According to DFT (r2SCAN), MgTi3Ru4 (R-3m) (+1% biaxial strain in the (0001) plane) has a theoretical bandgap of 0.00 eV. According to DFT (PBEsol), Zn6MgS6Se (R3m, No. 160) (+2% biaxial strain in the (0001) plane, other dimensions held) has a directionally averaged hole effective mass (harmonic mean) of 0.421 m₀, a total energy per atom referenced to zero strain of 7.779 meV atom⁻¹ and an average in-plane stress (tensile positive) of 3.184 GPa. According to DFT (r2SCAN), Al2Au2Ni2ZrHf (P3m1, No. 156) has a length of lattice vector a of 4.246 Å, a unit-cell edge length c of 8.365 Å, a crystallographic density Dx of 10.61 g/cm³ and a mean nearest-neighbour distance of 2.550 Å. According to DFT (PBEsol), AuInSn (C2/m) has a volume per atom of 24.1 Å³/atom.